Calculated properties

When PdCu (Pm-3m) is measured, a = 2.995 Å (CsCl type (B2)). When CsCl-type PdCu is calculated with PBE, the a-axis lattice constant is 3.015 Å, the calculated density is 10.30 g/cc and the mean distance to the closest neighbouring atom is 2.611 Å.